Simulation summary

crystal  symmetry  case  theory  remark  result
clean m-HfO2(-111)  -  ligand transfer O* + GeF4 → O-GeF3* + F*, which hands F to a top Hf atom (originally bonded to 6 O), 1.31 nm² cell  rev-vdW-DF2//r2SCAN+rVV10  not checked against measurements  adsorption energy E_ads prior to reaction, with negative values for exothermic adsorption -2.25 eV; reaction energy from the separated reactants to the product -2.26 eV
CaF2 (calcium difluoride)  Fm-3m  lanthanum-on-calcium substitution, net spin 0 μB at charge +1 and 1 μB at charge 0  DFT-r2SCAN  from an extrapolated curve; such barriers missed their lab check, and real ones can be far lower  electron capture barrier Eb (classical, CCD, initial charge state q = +1) 0.12 eV; nonradiative electron capture barrier in the Marcus approximation, charge state +1 before capture 0.12 eV
tetragonal strontium titanium trioxide  -  ruthenium-on-titanium substitution, charge -1, spin 1/2, about C4h symmetry, nucleus: O with 1 Ti at 1.84 Å, 1 Ru at 2.03 Å and 4 Sr at 2.75 to 2.78 Å, 2.03 Å from the atom with the most spin, mean of 2 alike  DD-PBE0 on HSE06 geometries  some of the distortion may be the host's own  isotropic ¹⁷O hyperfine constant A_iso 0.38 MHz; anisotropic ¹⁷O hyperfine coupling constant b (A∥ = a + 2b) 0.68 MHz; nuclear quadrupole coupling constant of ¹⁷O -2.76 MHz; net unpaired spin inside the atomic Voronoi polyhedron -0.001 electrons
hydroxylated anatase TiO2(001) at a terminal OH coverage of 4.7 nm⁻²  -  surface O atom (bonded to 2 Ti, and to Si of the adsorbate; 0.7 Å below the adsorbate-free surface's top heavy atom) beside intact adsorbed SiCl4, coverage 0.78 per nm²  HSE06 ΔSCF on r2SCAN+rVV10 geometries  its lab check passed, but had no case like this; the real surface's full reconstruction is left out  EB(O 1s) (adsorbate-free surface E_vac = 0, calibrated to one experimental line) 536.95 eV; oxygen 1s core-electron binding energy shift (ΔCEBE) from the same level in the substrate 1.20 eV